{"compound": "MgCoF6", "space_group": "R-3, no. 148", "method": "DFT (r2SCAN)", "magnetic moment per atom [μB/atom]": 0.00}
{"compound": "In2Si2O7", "space_group": "P21/c", "method": "DFT (r2SCAN)", "ε_∞": 3.25, "minimum optical phonon frequency at q = 0 [cm^-1]": 72, "ω_max(Γ) with LO–TO splitting [cm^-1]": 1226}